Calculated properties

TmI3 [C2/m]
functional: r2SCAN+rVV10 shifted to the HSE06 gap
remark: 4f levels left out
direct absorption onset at α = 1 μm⁻¹: 4.08 eV
calculated absorption onset energy minus bandgap: 0.44 eV
direct absorption onset at α = 10 μm⁻¹: 4.26 eV
coefficient of direct absorption for 589 nm light: 0.00 per μm
limiting efficiency of a 0.5-micrometre-thick solar cell based on the direct absorption spectrum: 0.0 %

Ba4SrInAl5 [P-6m2]
functional: r2SCAN meta-GGA
⟨ε_2^inter⟩ (800–2500 nm): 27

Br8 Cs1 Pb2 Pu1 [#10]
functional: r2SCAN+rVV10
splitting between the top valence band and the next same-spin band: 0.18 eV
magnitude of the VBM offset between spin channels: 1.30 eV

Bi1 I1 Ra2 [#166]
functional: r2SCAN shifted to the HSE06 gap with spin–orbit coupling
ordinary index n_o at 589 nm (E ⊥ c): 2.53
index of refraction for c-polarized light (589 nm): 2.96

Ca2 Ge1 P3 Pd4 [#115]
functional: r2SCAN meta-GGA
density of electronic states at ε_F: 0.50 per eV per atom

Mg5ZrAu4 [P4/mmm]
functional: r2SCAN meta-GGA
formation energy from the elements: -0.47 eV atom⁻¹

As1 Fe2 P3 [#6]
functional: r2SCAN shifted to the HSE06 gap
real part of the refractive index for E ∥ b at 589 nm: 4.32
refractive index at 589 nm for light polarized at 5° to a: 4.54
refractive index at 589 nm approximately along c*: 4.88

Ir2 Mg3 Sr4 [#12]
functional: r2SCAN meta-GGA
remark: metallic, and in good metals electrons carry most of the heat
Pugh's ductility index (B/G): 1.75
longitudinal elastic wave velocity (v_l): 3.22 km s⁻¹
shear wave velocity: 1.83 km s⁻¹
mean sound speed: 2.04 km s⁻¹
Debye temperature (Θ_D): 195 K
minimum lattice thermal conductivity: 0.40 W m⁻¹ K⁻¹

P1 Sb1 Sc3 [#59]
functional: r2SCAN meta-GGA
product of resistivity and electron mean free path along the least favourable axis: 60.3 ×10⁻¹⁶ Ω m²

ZnNbF6 [C2/m]
functional: r2SCAN meta-GGA
CBM effective mass: 28.00 m_0

Pd4 Pt5 Zn2 [#12]
functional: r2SCAN meta-GGA
interband ε_2 at 3 eV: 12
interband ε_2 at 5 eV: 5.0

Mg1 O6 Y2 Zr1 [#14]
functional: r2SCAN meta-GGA
CBM effective mass: 1.50 m_0

ZnCr2F12 [P-1]
functional: r2SCAN+U+rVV10
mean Cr spin magnetic moment including the spin polarization it induces: 1 Bohr magnetons

W3Al8 [C2/m]
functional: r2SCAN meta-GGA
reflectivity at 450 nm: 52 %
reflectivity at 550 nm: 50 %
reflectivity at 633 nm: 48 %
reflectivity at 650 nm: 48 %

C23H18Ag2N12 [#1]
functional: r2SCAN+rVV10
calculated energy band gap: 2.52 eV

Ba1 S2 Sr1 [#160]
functional: r2SCAN+rVV10
electric field gradient (EFG) V_zz at barium nuclei: -9.25 ×10²¹ V/m²
(V_xx − V_yy)/V_zz at the Ba site: 0.00
magnitude of e²qQ/h at the Ba site: 52.8 MHz
maximum barium nuclear quadrupole resonance (NQR) frequency: 26.4 MHz
electric field gradient (EFG) V_zz at strontium nuclei: 0.63 ×10²¹ V/m²
(V_xx − V_yy)/V_zz at the Sr site: 0.00

Ag2 Ga1 Sn1 Sr1 [#107]
functional: r2SCAN meta-GGA
free-carrier plasma frequency: 5.40 eV
Fermi-surface rms average of v_F: 8.05 ×10⁵ m/s
bulk resistivity × electron mean free path: 14.7 ×10⁻¹⁶ Ω m²
smallest principal plasma frequency: 4.85 eV
maximum plasma frequency: 6.36 eV
ρλ along the most favorable axis: 12.1 ×10⁻¹⁶ Ω m²

Al2 Ga1 La1 [#38]
functional: r2SCAN meta-GGA
average Bader volume per La atom: 24.0 Å³
average Bader volume per Ga atom: 24.1 Å³
average Bader volume per Al atom: 20.2 Å³

Bi3 I2 Na1 O4 [#38]
functional: r2SCAN meta-GGA
E(VB) − E(VB−1): 0.07 eV

Fe1 H1 Li1 O5 S1 [#14]
functional: r2SCAN+U
shear modulus G: 31.6 GPa
E-modulus: 80.0 GPa
lateral contraction ratio ν: 0.26
volumetric mass density: 3.18 g/cm^3
bulk modulus B: 50.9 GPa
universal anisotropy index A^U: 0.81

Al1 C1 O1 Sc1 [#186]
functional: r2SCAN shifted to the HSE06 gap
long-wavelength limit of the optical refractive index n_∞: 2.54
clamped-ion dielectric permittivity ε(∞): 6.46
optical constant n at 589 nm: 2.71
optical anisotropy Δn in the long-wavelength limit: 0.215
589 nm birefringence: 0.297
direct absorption onset at α = 1 μm⁻¹: 3.48 eV

Ga9 Y3 Zn2 [#71]
functional: r2SCAN meta-GGA
volume-normalised absorption cross-section of a small spherical particle in water over 400–700 nm: 11 μm²/μm³
volume-normalised absorption cross-section of a small spherical particle in water over 700–1350 nm: 3.6 μm²/μm³

Co1 Gd1 O4 Sr1 [#107]
functional: r2SCAN+U
splitting between the top valence band and the next same-spin band: 0.00 eV

Al1 Ba2 La1 S5 [#36]
functional: r2SCAN+rVV10
m_h* (∥ b): 0.51 m_0
hole mass along the a-axis: 4.0 m_0
hole mass parallel to the c-axis: 8.9 m_0

Cu1 Ir1 Zr4 [#123]
functional: r2SCAN meta-GGA
electric field gradient (EFG) V_zz at copper nuclei: -3.70 ×10²¹ V/m²
(V_xx − V_yy)/V_zz at the Cu site: 0.00
magnitude of e²qQ/h at the Cu site: 19.7 MHz
maximum copper nuclear quadrupole resonance (NQR) frequency: 9.85 MHz

Ca5 Pd1 [#51]
functional: r2SCAN meta-GGA
average Bader volume per Ca atom: 26.8 Å³
average Bader volume per Pd atom: 57.9 Å³

Bi1 Cl1 Te1 [#156]
functional: r2SCAN with spin–orbit coupling
spin splitting of the valence band: 140 meV
conduction-band spin splitting: 72 meV
spin-splitting strength α in the conduction band: 1.6 eV Å

Sn5GeTe7 [C2/m]
functional: r2SCAN+rVV10
minimum germanium–tellurium bond distance d_min: 2.84 Å
minimum tin–tellurium bond distance d_min: 2.94 Å

Ca2 O4 V1 [#122]
functional: r2SCAN+U
mean V spin magnetic moment including the spin polarization it induces: 1 Bohr magnetons

Ca1 La3 N4 [#221]
functional: r2SCAN meta-GGA
orbital-resolved DOS at E_F for Ca 3d (eV⁻¹ per Ca atom): 0.12
orbital-resolved DOS at E_F for La 5d (eV⁻¹ per La atom): 0.14
orbital-resolved DOS at E_F for La 4f (eV⁻¹ per La atom): 0.058
orbital-resolved DOS at E_F for N 2p (eV⁻¹ per N atom): 0.74

La2CoRu [P21/m]
functional: r2SCAN meta-GGA
volume per atom: 24.8 Å3/atom

Mg3NiIn3Ge2 [P-62m]
functional: r2SCAN meta-GGA
spectral width of the hyperbolic regime: 0.10 eV
⟨ε_2^inter⟩ (800–2500 nm): 31